With GGA-PBEsol, we obtain for ScGaO₃ [R3c, no. 161] a shear modulus (Hill average) of 77.81 GPa, a Young's modulus (Hill average) of 205.1 GPa, an elastic constant C11 of 329.2 GPa, an elastic constant C12 of 171.8 GPa and an elastic constant C13 of 116.3 GPa.